BaPt2GeSb (P21/m); r2SCAN; stiffness matrix element C44: 31.9 GPa; stiffness matrix element C15: 3.9 GPa; stiffness matrix element C25: -5.4 GPa
orthorhombic NbV₂MoTe₈ (Pmm2, No. 25); r²SCAN+rVV10; stiffness matrix element C22: 29.2 GPa; stiffness matrix element C23: 19.0 GPa